First-principles data

formula  case  method  remark  intrinsic coercive field for forward switching, from the steepest slope of the energy path [MV/cm]  intrinsic E$_c$ from the steepest slope of the path (backward) [MV/cm]
polar o-Hf$_{0.5}$Zr$_{0.5}$O$_2$ co-doped with cation-site Y (6.25%) and anion-site F (3.12%)  zero pressure, single Hf$_{15}$Zr$_{15}$Y$_2$O$_{62}$F$_2$ SQS realization, uniform (no nucleation or domain walls) switching through the tetragonal phase  DFT (LDA)  the same calculation in r2SCAN+rVV10 missed its lab check; real films switch at far lower fields  12.5  12.3